rev-vdW-DF2 gives a single tantalum atom in place of Ni in the top plane of the ferromagnetic Ni (100) surface a Ta z-coordinate relative to the top atoms of the clean slab (positive towards vacuum) of 0.15 angstrom, a Ta offset from the lattice site of 0.15 angstrom, a distance from the tantalum atom to its nearest nickel neighbor of 2.48 angstrom, a Bader charge of the tantalum atom of 1.07 e, a change in slab magnetic moment Δμ of -4.5 μB and a maximum displacement of the host atoms of 0.03 angstrom.

PBEsol ΔSCF on r2SCAN+rVV10 geometries predicts that an O atom (bonded to C, and to C of the surface; accepting an H bond from O) of intact adsorbed acetylacetone (enol) on bare diamond(100), with symmetric dimers (2×1) (coverage 0.99 per nm²) (remark: at best metastable, as a reacted form is lower) has an O 1s binding energy (referenced to the vacuum level of the adsorbate-free surface, calibrated to one measured line) of 538.10 eV.

r²SCAN gives a defect pair of P substituting for N and interstitial Ga in gallium(III) nitride (charge +1, C1 symmetry, atom: the defect's P, with 5 Ga as neighbours) an on-site IFC along the stiffest principal axis (rest of the lattice fixed) of 24.3 eV/Å², a middle eigenvalue of the on-site force-constant matrix with all other atoms held fixed of 17.3 eV/Å² and a self-force constant along the softest principal axis with the rest of the lattice frozen of 15.9 eV/Å².

optB88-vdW//rev-vdW-DF2 gives Mo((CH3)3CN)2Cl2 adsorbed on Mo(110) precovered with 9.1 NH per nm² (periodic surface cell of 1.75 square nanometres) (remark: the same calculation in rev-vdW-DF2 missed its lab check on clean surfaces; the layer rearranges into a higher form than its reference, and a lower one may exist; an adsorbed state may be short-lived; it may split as it lands; the layer has a lower arrangement that the search missed) a ΔΔE_ads vs. clean surface (positive = weaker binding) of 2.10 eV.

HSE06 ΔSCF on r2SCAN+rVV10 geometries gives a C atom (bonded to 3 H and C; one of 2 alike) of intact adsorbed iPrOH on clean monoclinic HfO2(001) surface (adsorbate coverage of 0.95 per nm²) (remark: not checked against measurements; the surface is metastable, as it has a lower form; at best metastable, as a reacted form is lower; a bond of the surface opens) a C 1s chemical shift with respect to C bonded to 3 H and C in isopropyl alcohol vapor, averaged over 2 atoms of 0.02 eV.

LAK on r2SCAN geometries predicts that a Zn atom (bonded to 5 O; 3.97 Å from the defect) at interstitial H (charge +1; as a hydroxyl; nearest metals Zn at 2.5 Å, Zn at 2.5 Å, Zn at 2.5 Å, Zn at 2.6 Å and Zn at 2.8 Å) in amorphous In-Ga-Zn oxide (In:Ga:Zn = 5:1:6) (remark: such values missed their lab check; a learned potential made the glass; includes a lasting rearrangement of the glass; the sign means little, as η is near 1) has a nuclear quadrupole coupling constant C_Q of ⁶⁷Zn of -24.9 MHz.

GGA-PBEsol predicts that the open [11-2] step on the (111) surface of cobalt disilicide (fluorite structure, unreconstructed, full Si-Co-Si trilayer termination, stoichiometric single-layer step on vicinal (597), terrace width 13.2 Å, second most stable edge in PBEsol at midpoint chemical potentials, lowest-coordinated edge atom 5-fold Si) (remark: such dipoles came out smaller than the few measured ones) has a step dipole moment per repeat unit (positive when it reduces the work function) of 0.415 D.

transition-state theory on RPBE with r2SCAN+rVV10's prefactor predicts that a single Ir adatom at an A step (with a square microfacet) of Ag(111) (remark: the same calculation in r2SCAN+rVV10 missed its lab check on barriers; the adatom is metastable, as it's lower once it enters or rearranges the surface) has a single-path rate of adatom descent at the step via the hopping mechanism at 25 °C of 0.036 s⁻¹, a single-path rate of adatom descent at the step via the hopping mechanism at 100 °C of 21 s⁻¹, a single-path rate of adatom descent at the step via the hopping mechanism at 250 °C of 32000 s⁻¹ and a single-path rate of adatom descent at the step via the hopping mechanism at 400 °C of 1.8e+06 s⁻¹.